DFT results

* HfYSr2O6 (P21/c, no. 14): HSE largest sphere-integrated O moment magnitude 0.24 μB
* URb2Cs3S6 (C2/m, no. 12): HSE largest sphere-integrated U moment magnitude 0.26 μB, largest sphere-integrated S moment magnitude 0.23 μB
* CoAgFr2F6 (Immm, no. 71): HSE largest sphere-integrated Co moment magnitude 3.20 μB, largest sphere-integrated F moment magnitude 0.11 μB
* Ca2PtScO6 (P21/c): HSE largest sphere-integrated Pt moment magnitude 0.37 μB, largest sphere-integrated O moment magnitude 0.12 μB
* CrP2O7 (P-1, no. 2): HSE largest sphere-integrated Cr moment magnitude 2.41 μB
* CrPbTlCl6 (P312, no. 149): HSE largest sphere-integrated Cr moment magnitude 2.77 μB
* Mn2PuO6 (Pnnm): HSE largest sphere-integrated Mn moment magnitude 3.35 μB, largest sphere-integrated Pu moment magnitude 2.03 μB, largest sphere-integrated O moment magnitude 0.11 μB
* AgP2O6 (Cmcm, no. 63): HSE largest sphere-integrated Ag moment magnitude 0.58 μB
* BiMnO4 (I41/amd): HSE largest sphere-integrated Mn moment magnitude 1.63 μB
* TiCaRbCl6 (C2/c, no. 15): HSE largest sphere-integrated Ti moment magnitude 0.83 μB
* MoMnBaO6 (P312, no. 149): HSE largest sphere-integrated Mn moment magnitude 2.64 μB
* IrBiBa2O6 (P-1, no. 2): HSE largest sphere-integrated Ir moment magnitude 0.95 μB, largest sphere-integrated O moment magnitude 0.11 μB
* Cu2O5P (Pnnm, no. 58): HSE largest sphere-integrated Cu moment magnitude 0.73 μB, largest sphere-integrated O moment magnitude 0.12 μB
* V4P7O24 (P-1, no. 2): HSE largest sphere-integrated V moment magnitude 1.53 μB
* Mn2CeBa3O9 (P-3m1, no. 164): HSE largest sphere-integrated Mn moment magnitude 2.65 μB
* Ni11Ge2Se4 (P4mm, no. 99): HSE largest sphere-integrated Ni moment magnitude 0.97 μB, largest sphere-integrated Se moment magnitude 0.13 μB